Computed values

compound & space group & case & functional & remark & formation energy [eV] \\
\hline
Ti$_{8}$C$_{3}$N$_{4}$ & No. 12 & neutral Va$_{N}$ center (site 2 of 3), 30-atom cell, μ$_{i}$ = μ$_{i}$(pure element) & OFR2 & doubtful: it includes the strain energy of another functional's geometry & 5.18 \\
Pd$_{2}$P & No. 157 & neutral Va$_{Pd}$ center (4-fold site), P-rich case, periodic cell with 27 atoms & AM05 & doubtful: it includes the strain energy of another functional's geometry & 0.42 \\
Nb5MoSn2 & P-4m2 & neutral C interstitial, 32-atom cell, from the pure elements & SG4 & doubtful: it includes the strain energy of another functional's geometry & 0.94 \\
KNaZn$_{3}$O$_{4}$ & No. 8 & neutral Va$_{Zn}$ center (site 3 of 3), 27-atom cell, μ$_{i}$ = μ$_{i}$(pure element) & PBEsol & - & 4.76 \\
CrAu$_{3}$ & No. 139 & neutral Va$_{Cr}$ center, Au-rich case, periodic cell with 32 atoms & PBEsol & - & 0.58 \\
La$_{2}$RhNi$_{3}$Si$_{4}$ & No. 115 & neutral Va$_{Si}$ center (site 1 of 3), 30-atom cell, μ$_{i}$ = μ$_{i}$(pure element) & HSE06 & doubtful: it includes the strain energy of another functional's geometry & 2.43 \\
ordered Cd$_{0.5}$Hg$_{0.5}$Se$_{0.25}$Te$_{0.75}$ & No. 25 & neutral Va$_{Te}$ center (site 1 of 2), 32-atom cell, μ$_{i}$ = μ$_{i}$(pure element) & PBEsol & - & 1.76 \\
La2Pd4ZnAl3 & C222 & neutral La vacancy, 30-atom cell, from the pure elements & SCAN+rVV10 & doubtful: it includes the strain energy of another functional's geometry & 4.14 \\
V$_{5}$B$_{2}$C & No. 140 & neutral B$_{i}$ center, 32-atom cell, μ$_{i}$ = μ$_{i}$(pure element) & PBEsol & - & 0.58 \\
Ta$_{4}$Nb$_{3}$V & No. 123 & neutral Nb$_{V}$ center, 32-atom cell, μ$_{i}$ = μ$_{i}$(pure element) & PBEsol & - & -0.02 \\
Hf4ZnN2 & P21/m & neutral H interstitial, 28-atom cell, from the pure elements & HSE06 & doubtful: it includes the strain energy of another functional's geometry & -0.54 \\
KCuH2 & I-42d & neutral H vacancy, 32-atom cell, from the pure elements & TM & doubtful: it includes the strain energy of another functional's geometry & 1.46 \\
ordered In$_{0.25}$Ga$_{0.75}$P$_{0.5}$Sb$_{0.5}$ & No. 115 & neutral Va$_{P}$ center, 32-atom cell, μ$_{i}$ = μ$_{i}$(pure element) & TM & doubtful: it includes the strain energy of another functional's geometry & 2.49 \\
W3MoS4Se2Te2 & P3m1 & neutral Mo vacancy, 48-atom cell, from the pure elements & r2SCAN+rVV10 & doubtful: it includes the strain energy of another functional's geometry & 6.51 \\
ordered YTe$_{0.5}$Se$_{0.5}$ & No. 99 & neutral Va$_{Se}$ center, 32-atom cell, μ$_{i}$ = μ$_{i}$(pure element) & PET-OMAD-S (machine-learned potential) & doubtful & 4.13 \\
Ag$_{9}$Cu & No. 47 & neutral B$_{i}$ center, Cu-rich case, periodic cell with 40 atoms & N12 & doubtful: it includes the strain energy of another functional's geometry & 1.50 \\
AgGaTe$_{2}$ & No. 160 & neutral Va$_{Ga}$ center, 28-atom cell, μ$_{i}$ = μ$_{i}$(pure element) & PBEsol & - & 0.78 \\
Cd4Hg3ZnS8 & Pm & neutral S vacancy (site 7 of 8), 32-atom cell, from the pure elements & BEEF-vdW & doubtful: it includes the strain energy of another functional's geometry & 2.06 \\
Sn4SeTe3 & Cmmm & neutral Se-on-Te antisite (site 2 of 2), 32-atom cell, from the pure elements & HSE06 & doubtful: it includes the strain energy of another functional's geometry & -0.25 \\
ordered Cd$_{0.2}$Zn$_{0.8}$S$_{0.4}$Te$_{0.6}$ & No. 8 & neutral Va$_{Zn}$ center (site 1 of 4), 30-atom cell, μ$_{i}$ = μ$_{i}$(pure element) & WC & doubtful: it includes the strain energy of another functional's geometry & 2.27 \\
InGaAlSb$_{3}$ & No. 8 & neutral Ga$_{In}$ center, 36-atom cell, μ$_{i}$ = μ$_{i}$(pure element) & PET-OMAD-S (machine-learned potential) & - & -0.06 \\
V$_{3}$Mo$_{5}$N$_{8}$ & No. 10 & neutral Va$_{N}$ center (site 2 of 4), 32-atom cell, μ$_{i}$ = μ$_{i}$(pure element) & r2SCAN+SOC & doubtful: it includes the strain energy of another functional's geometry & 2.35 \\
ordered Cd$_{0.4}$Hg$_{0.2}$Zn$_{0.4}$S & No. 8 & neutral Va$_{Zn}$ center (site 2 of 2), 30-atom cell, μ$_{i}$ = μ$_{i}$(pure element) & r2SCAN+rVV10 & - & 4.46 \\
RhPO$_{5}$ & No. 15 & neutral Va$_{O}$ center (site 1 of 3), 28-atom cell, μ$_{i}$ = μ$_{i}$(pure element) & r2SCAN+D3(BJ) & doubtful: it includes the strain energy of another functional's geometry & 0.83 \\